1. Cl2Mn, two-dimensional structure, lattice fixed to that of CoCl2: revPBE largest spin moment on one atom 4.557 μB
2. Zr2Co21B6 (Fm-3m): DFT (PBE) largest spin moment on one atom 1.630 μB
3. tetragonal FeHfLiO4 (I-4m2, No. 119): PBE+U largest spin moment on one atom 4.096 μB
4. rhombohedral Al3O6V (R3, No. 146), -3% (0001) biaxial strain: DFT (PBEsol) largest spin moment on one atom 1.806 μB
5. cubic CCo2Nb4 (Fd-3m, No. 227): DFT (PBE) largest spin moment on one atom 0.730 μB
6. MnFeC2O6 (R-3), +3% biaxial strain in the (0001) plane: LDA+U largest spin moment on one atom 4.686 μB
7. orthorhombic HfNbO8Ti2 (Cmm2, No. 35), pressurized to 5 GPa: DFT (PBEsol) largest spin moment on one atom 0.232 μB
8. monoclinic CsF12Fe4Li3 (Pm, No. 6): r2SCAN meta-GGA largest spin moment on one atom 3.690 μB
9. cubic CrF6K2Na (Fm-3m, No. 225): PW91 largest spin moment on one atom 2.738 μB
10. rhombohedral FeMnO6SbSr (R3, No. 146): PBE+U largest spin moment on one atom 4.282 μB
11. Li2FeO3 (Cmc21), -1% biaxial strain in the (100) plane: r2SCAN meta-GGA largest spin moment on one atom 3.042 μB
12. rhombohedral Cr6InY12 (R-3, No. 148): DFT (PBE) largest spin moment on one atom 2.550 μB